Calculated properties

LAK on r²SCAN geometries gives an O atom (bonded to 1 In and 2 Ga; 2.84 Å from the defect) at interstitial H (charge -1; as H on metal; nearest metals Ga at 1.6 Å, Ga at 2.5 Å, In at 2.7 Å, Ga at 3.2 Å and Ga at 3.8 Å) in amorphous InGaZnO4 of low density (5.24 g/cm³) (remark: such values missed their lab check; a learned potential made the glass; usually not the lowest form at this charge) a C_Q (e²qQ/h) of ¹⁷O of 4.93 MHz.